RPBE gives interfacial Ti at coincident Cu(111)/W(110) (1 solute per 1.11 nm², 10:8 surface unit cell match, twist angle 5.3°, W strain -0.3% and -2.3%) (remark: not checked against measurements; an idealized interface, with no sites tried inside the W) a lowest segregation energy, referenced to a substitutional site in bulk Cu (negative values favour segregation) of -0.58 eV.
DFT-r2SCAN predicts that Pd at the Cu(111)/TiN(111) coincidence interface with Ti-terminated TiN (most stable interstitial site that displaces no host atom, one solute atom per 0.66 nm², matched at 4:3 surface cells, rotated by 30°, TiN strained by -2.4% and -2.4%) (remark: not checked against measurements; an idealized interface, with no sites tried inside the TiN) has a segregation energy relative to a substitutional site in bulk Cu (negative = favorable segregation) of 1.21 eV.
DFT-r2SCAN gives Ni at the fcc Cu Σ19(331)[1-10] symmetric tilt grain boundary (replacing Cu at the most open boundary site, coverage of one solute atom per 1.11 nm²) (remark: this method missed its lab check) a segregation energy relative to a substitutional site in bulk Cu (negative = favorable segregation) of 0.09 eV.
DFT-r2SCAN gives interfacial Ni at coincident Cu(111)/Ti(0001) (substituting on the most compressed Cu site, solute coverage 1 atom/0.66 nm², coincidence of 4:3 surface cells, twist angle 30°, in-plane strain in Ti of -0.6% and -0.6%) (remark: not checked against measurements; an idealized interface, with no sites tried inside the Ti) a segregation energy relative to a substitutional site in bulk Cu (negative = favorable segregation) of 0.01 eV.
rev-vdW-DF2 predicts that P at the coherent Cu(111)–2 ML h-BN interface (0.66 nm² of interface per solute atom, surface cell ratio 1:1, relative rotation 0°, residual BN strain 0.7% / 0.7%) (remark: not checked against measurements; an idealized interface, with no sites tried inside the BN) has a lowest segregation energy, referenced to a substitutional site in bulk Cu (negative values favour segregation) of -0.84 eV.
DFT-r2SCAN gives interfacial V in the Cu(111)/Ta-TaN(0001) coincidence interface (Ta-terminated TaN, WC structure type) (substituting at the Cu site of greatest compression, areal density one solute per 0.66 nm², 4:3 cell matching, rotation angle 30°, TaN in-plane strains of -0.6% and -0.6%) (remark: not checked against measurements; an idealized interface, with no sites tried inside the TaN) a segregation energy relative to a substitutional site in bulk Cu (negative = favorable segregation) of -0.13 eV.
DFT-r2SCAN gives Pd at the coincidence interface of Cu(111) with Al-terminated wurtzite AlN(0001) (one solute atom per 0.72 nm², matched at 13:9 surface cells, rotated by 13.9°, AlN strained by -2.2% and -2.2%) (remark: not checked against measurements; an idealized interface, with no sites tried inside the AlN) a lowest segregation energy, referenced to a substitutional site in bulk Cu (negative values favour segregation) of -0.40 eV.